Simulation summary

[r2SCAN] Mg4S9 in P1: density = 2.37 g/cm3, E_hull (compound itself excluded from the hull) = 148 meV atom⁻¹, atomization energy per atom = 3.46 eV/atom
[r2SCAN+U+rVV10] MnK2Br6 in #87: largest local moment = 3.57 Bohr magnetons, saturation magnetic polarisation J_s = 0.13 T, energy change from FM to the most stable non-FM ordering = 2 meV per magnetic atom
[r2SCAN] Pb2BrClF2 in #11: G-modulus = 19 GPa, Young's modulus of elasticity = 50 GPa
[r2SCAN] sodium tetrahydrogallate in #63: density = 2.06 g/cm3, E_hull (compound itself excluded from the hull) = -17 meV atom⁻¹, atomization energy per atom = 2.37 eV/atom